Computed values

According to r²SCAN, pyrochlore Y2Ti2O7 (Fd-3m) has a highest Γ-point phonon frequency including LO-TO splitting of 785 cm⁻¹.
At the vdW-DF2 level, Na2IrO3 (C2/m) (remark: the same as without the splitting, since it is a metal in vdW-DF2) shows a highest Γ-point phonon frequency including LO-TO splitting of 496 cm⁻¹.
According to HSE06+D3, monoclinic Ga2S3 has a highest Γ-point phonon frequency including LO-TO splitting of 446 cm⁻¹. Experimentally, Ga2S3 (γ, F-43m) has a zone-centre LO phonon of 10.8 THz, or 360 cm⁻¹ (298 K, infrared reflectivity).
At the vdW-DF-cx level, AgAuTe4 (P2/c) (remark: the same as without the splitting, since it is a metal in vdW-DF-cx) shows a highest Γ-point phonon frequency including LO-TO splitting of 164 cm⁻¹.
At the r²SCAN level, KF (Fm-3m) shows a highest Γ-point phonon frequency including LO-TO splitting of 324 cm⁻¹ and a zone-center LO phonon frequency of 324 cm⁻¹. Experimentally, it has a zone-centre LO phonon of 326 cm⁻¹ (cubic).
According to HSE06+D3, NaCl-type NaI has a highest Γ-point phonon frequency including LO-TO splitting of 189 cm⁻¹ and a zone-center LO phonon frequency of 189 cm⁻¹. As measured, it has a zone-centre LO phonon of 182 cm⁻¹.
According to HSE06+D3, CsCl-type CsBr (Pm-3m) has a highest Γ-point phonon frequency including LO-TO splitting of 116 cm⁻¹ and a zone-center LO phonon frequency of 116 cm⁻¹. Experimentally, it has a zone-centre LO phonon of 116 cm⁻¹.
According to r2SCAN0, Rb2ZrF6 (P-3m1) has a highest Γ-point phonon frequency including LO-TO splitting of 597 cm⁻¹.